Calculated properties

| Formula | Space group | System | Functional | Remark | Result |
|---|---|---|---|---|---|
| trigonal Be2YNbSi2 (beryllium yttrium niobium silicide) | P-3m1 | neutral missing beryllium atom, supercell of 24 atoms | RPBE | - | density of states within about 0.4 eV of the Fermi energy 0.283 states/eV per atom |
| rhombohedral Zr3N2 (zirconium nitride) | R-3c | tin dopant on a zirconium site, 16.7% Sn-doped | DFT (PBEsol) | - | density of states within about 0.4 eV of the Fermi energy 0.392 states/eV per atom |
| trigonal HfPtSe4 (hafnium platinum selenide) | P-3m1 | antimony dopant on a selenium site (next to 3 Pt), 6.25% Sb-doped | rev-vdW-DF2 | - | density of states within about 0.4 eV of the Fermi energy 0.310 states/eV per atom |
| trigonal Si4Ge3C | P3m1 | - | DFT (PBE) | - | density of states within about 0.4 eV of the Fermi energy 0.118 states/eV per atom; mixing energy relative to SiC and SiGe in the P63mc structure 334.2 meV per atom |
| tetragonal LaRhSi3 (lanthanum rhodium silicide) | I4mm | antimony dopant on a silicon site (5-fold site), sublattice concentration 1/15 | DFT-LDA | doubtful: the average over energy may be far from the value at the Fermi level itself, and can even change the other way | density of states within about 0.4 eV of the Fermi energy 0.345 states/eV per atom |
| tetragonal BaHfZn2 intermetallic | P4/mmm | tantalum dopant on a hafnium site, sublattice concentration 1/8 | DFT (PBEsol) | - | density of states within about 0.4 eV of the Fermi energy 0.682 states/eV per atom |
| orthorhombic ReAl6 intermetallic | Cmcm | - | DFT (r2SCAN) | - | density of states within about 0.4 eV of the Fermi energy 0.232 states/eV per atom |
| orthorhombic HfMgB4 (hafnium magnesium boride) | Immm | - | DFT (PBEsol) | - | density of states within about 0.4 eV of the Fermi energy 0.209 states/eV per atom |